First-principles data

We ran HISS on H interstitial near the interface between Al2O3 and As-terminated GaAs(001) (3.5 Å into the amorphous Al2O3 from interface 2, the lower As-terminated (001) face of GaAs against Al2O3, bonded to 1 O at charge +1, bonded to 1 Al at charge -1) (remark: one site in one model; its depth differs with its charge; the same calculation in HSE06 missed its lab check) and found that its +1/-1 trap level above the GaAs valence band edge is 0.32 eV.